| formula | case | theory | remark | result |
|---|---|---|---|---|
| Cu(111) (clean surface) | reaction [C2H3O2]* + HfCp(NMe2)3 → NMe2* + [C2H3O2]Hf(C5H5)(NMe2)2* (HfCp(NMe2)3 = (cyclopentadienyl)tris(dimethylamido)hafnium) at a full inhibitor layer of acetic acid (bound by AcOH → C2H3O2* + ½ H2; 6.7 per nm²), at a gas pressure of 10 Pa, in a 1.48 nm² simulation cell | transition-state theory on r2SCAN+rVV10 | not checked against measurements; a surface atom is drawn up, over an unknown barrier; from a constrained structure, not a true saddle; with estimated vibrations | log10(ν / s⁻¹) of the reaction out of the adsorbed state at 250 °C 12.7; log k (base 10, k in s⁻¹) for the surface reaction from the adsorbed state at 250 °C -12.4 |
| freestanding Al2O3 thin film with (100) surfaces and 6 cation layers derived from the bulk θ structure (C2/m) | indexed on a 11.8 × 2.9 × 5.6 Å cell, 2×1 cell, with 2 × (O replaced by NH) on each face per 33 Å² cell | one-shot HSE06 on r2SCAN+rVV10 orbitals and geometries | not checked against measurements; sensitive to the arrangement of H; the k-mesh can miss a band edge | electron affinity from the bulk CBM, averaged over both surfaces 0.08 eV |
| isolated neutral N–Ca atom pair | lowest state found, impact parameter b = 0, vs. Ecm | scalar-relativistic CCSD(T) | not checked against measurements | distance of closest approach at 1 eV 1.546 Å; distance of closest approach at 3 eV 1.412 Å; distance of closest approach at 10 eV 1.179 Å; distance of closest approach at 100 eV 0.738 Å; distance of closest approach at 1000 eV 0.3384 Å; distance of closest approach at 3000 eV 0.206 Å |
| V_O defect in the interface region of a-Al2O3 on a-In3GaZn2O8 | site in the amorphous Al2O3 film, 1.4 Å off interface 2, CN = 3 (Al) | HISS | one site in one model; one charge is only metastable; a nearby site is lower; a lower state of another sort isn't counted; includes a wider rearrangement of the stack; a lower structure may be missing; the same calculation in HSE06 missed its lab check | thermodynamic transition level ε(+2/0) relative to the valence band maximum of amorphous In3GaZn2O8 3.57 eV |
| wurtzite GaN co-doped with Zn on 2.08% of cation sites and O on 2.08% of anion sites | zero pressure, one Ga47ZnN47O SQS | r2SCAN+rVV10 | - | mean BEC of O perpendicular to c -2.55 e; mean BEC of O along c -2.78 e |
| low-density amorphous form of SiO2 | one Xe atom | PBE0-D3(BJ) on r2SCAN+rVV10 geometries | not checked against measurements; the glass is a bond-switching model; in some cells the top is approximate, as no saddle converged | activation energy for permeation, from the gas phase to the top of the easiest path through the glass (median of 5 cells) 0.36 eV; median migration energy Em of 5 model cells (deepest site to the peak of the lowest-barrier path across the glass) 0.78 eV |
| a free-standing (112) film of 8 cation layers cut from tetragonal (P42/nmc) HfO2 | indexed on a 3.6 × 3.6 × 5.2 Å cell, at -1.5% biaxial strain, bare | r2SCAN+rVV10 | not checked against measurements; it may have no barrier to the lower form; only metastable; the k-mesh can miss a band edge | ionisation energy I (mean of top and bottom faces) 6.20 eV; electron affinity χ (two-surface average) 2.28 eV; computed Eg (counting any surface states) 3.92 eV |
| Rh self-diffusion along the coincidence interface of Rh(111) with bcc Ta(110) | domain matching at 6:5 surface unit cells, 19.5° twist, Ta carrying strains of -0.4% and -2.4% | DFT (PBEsol) | the same calculation in r2SCAN missed its lab check; an idealized interface; metastable, as the host can rebuild around the defect | Ea along [-101], with any defect formation energy included 3.49 eV; Ea along [1-21], with any defect formation energy included 3.49 eV |
| Rh(111) with adsorbed WCl5 and no other surface species or termination layer | coverage 1.01 per nm², reacted: split into WCl4 (on Rh) and Cl (on Rh), 1 W-Cl bond opened | rev-vdW-DF2 | the same calculation in r2SCAN+rVV10 missed its lab check; the clean slab may have lower forms; other products may be lower | ΔE_ads, reactive, from the gas phase (exothermic < 0) -4.45 eV |
| unsupported (001) nanosheet comprising 6 cationic layers of m-HfO2 (P21/c) | 2×1 cell, bare, doped with 1 La for Hf and 1 interstitial H per 53 Å² cell, dopants in the second cation layer | r2SCAN on r2SCAN+rVV10 geometries | not checked against measurements; includes a lasting rearrangement of the host; includes a move of the H to the surface | doping reaction energy (reactants: H2O and hexagonal La2O3, by-product: monoclinic HfO2) 0.284 eV per La; doping-induced change in the vacuum level difference (dopant-side surface minus opposite surface) -0.22 eV |
| (10-14) surface of NiCl2 with one extra NiCl2 unit | reaction Ni* + 2 Cl* + 2 CH4(g) → Ni(CH3)2(g) + 2 HCl(g) at the added Ni atom (originally bonded to 4 Cl), 1.44 nm² surface cell | RPBE//r2SCAN+rVV10 | r2SCAN+rVV10 missed its lab check on which materials etch; another spin state is close in energy; its electronic state is in doubt | overall reaction energy per atom removed 3.33 eV |
| the reaction WOF4* + Zn* → WOF3* + ZnF* on W(110) | - | harmonic transition-state theory on RPBE//rev-vdW-DF2 | only an estimate, as no saddle converged | log10 kb (s⁻¹ per site, unit coverages) at 300 °C 7.6 |
| Al(CH3)2Cl adsorbed on Al-terminated θ-CuAl2(001) precovered with 21.9 Cu per nm² | 1.46 nm² cell | rev-vdW-DF2 | the surface itself rearranges; the layer rearranges into a lower form than its reference; an adsorbed state may be short-lived; it may split as it lands; the layer has a lower arrangement that the search missed; the layer is metastable | q_ads (Bader) 0.12 e; adsorption-induced work function change -0.19 eV; upper end of the adsorbate's harmonic vibrational spectrum 3017 1/cm |
| gas-phase ligand-exchange reaction Si(OCH3)4 + Al(CH3)3 → Si(CH3)(OCH3)3 + Al(CH3O)(CH3)2 | - | ωB97X-D3(BJ) | - | internuclear separation of the reacting Si–O bond in the first reactant 1.63 Å; Si–O Mayer bond order in the first reactant (reacting bond) 1.21; Hirshfeld charge q_Si in reactant 1 0.55 e; r(Al-C) for the reacting bond of reactant 2 1.96 Å; Al-C Mayer BO (reacting bond, reactant 2) 1.05; charge on the aluminum centre in the second reactant by Hirshfeld partitioning 0.59 e |
| hydroxylated wurtzite ZnO(0001), with 5.6 bridging OH per nm² | reaction O-H* + ZnMe2 → O-ZnMe* + CH4 (first ligand exchange), 1.08 nm² cell | r2SCAN+rVV10 | this method missed its lab check on barriers; a higher saddle may lie on the way; the polar slab has an unscreened field; the saddle covers only a later part of the step | activation barrier relative to the start of the reaction pathway 0.48 eV; transition-state energy relative to the separated reactants -0.68 eV; Ea,rev (from adsorbed products) 0.90 eV |
| gas-phase reaction GaH2 → GaH + H | - | PBE0-D3(BJ) | not checked against measurements | BDE_298 168.3 kJ mol⁻¹; ΔS of reaction at T = 298 K and p = 1 bar 90 J/(mol K) |